ZnPt5Ta4 in P4/mmm, no. 123, (101) facet, 8.3 Å film; PBEsol; DOS within ~0.2 eV of EF 0.690 states/eV per atom
SnAuSc in P6_3mc, no. 186, (10-10) facet, 7.8 Å film; HSEsol; DOS within ~0.2 eV of EF 0.426 states/eV per atom
TiNiSi-type AlPdY, (001) facet, 3.8 Å film; HSE06; DOS within ~0.2 eV of EF 0.623 states/eV per atom
AgHf6Sb2 in P-62m, no. 189, (10-10) facet, 13.3 Å film; PBEsol; DOS within ~0.2 eV of EF 0.938 states/eV per atom